{"formula": "α-GaN", "case": "(B_Ga–Fe_Ga) defect complex, charge 0, spin 5/2, about C1 symmetry, nucleus: Ga with 4 N at 1.95 to 1.96 Å, 3.24 Å from the atom with the most spin", "xc": "DD-PBE0 on HSE06 geometries", "remark": "the isotropic part lacks core polarization", "isotropic ⁶⁹Ga hyperfine coupling a [MHz]": 6.49, "axial ⁶⁹Ga hyperfine coupling b (A∥ = a + 2b) [MHz]": 0.99}
{"formula": "beta-Ga2O3", "sg": "C2/m, no. 12", "case": "Be_Ga defect, charge 0, spin 1/2, on the Ga site with 4 O at a mean 1.84 Å, about Cs symmetry, nucleus: Ga with 6 O at 1.94 to 2.09 Å, 4.19 Å from the atom with the most spin, mean of 2 alike", "xc": "DD-PBE0 on HSE06 geometries", "remark": "the isotropic part lacks core polarization", "isotropic ⁶⁹Ga hyperfine coupling a [MHz]": -2.94, "axial ⁶⁹Ga hyperfine coupling b (A∥ = a + 2b) [MHz]": 0.22}